According to r²SCAN+U, NiAl2SiO6 in R3 has a volume of 9 Å³/atom.

According to r²SCAN+rVV10, Ca3La2Sn3 in P63/mcm has a density of 4.63 g/cm³, an energy above competing phases of 35 meV/atom, a cohesive energy of 4.01 eV/atom and a states at Fermi level of 0.14 per eV per atom.